Compound  Space group  Functional  Remark  Result
In2STe2  Imm2, #44  DFT-LDA  doubtful: it includes the strain energy of another functional's geometry  ΔHf -0.33 eV per atom
Ba2Cu2MnO2Se2  I4/mmm, #139  PBEsol+SOC  -  calculated bandgap energy 0.00 eV